First-principles data

1. Ag4BrCl3 in Amm2: LDA (remark: doubtful: it includes the strain energy of another functional's geometry) energy of mixing from AgCl and AgBr in the P42/mnm structure 1.847 meV/atom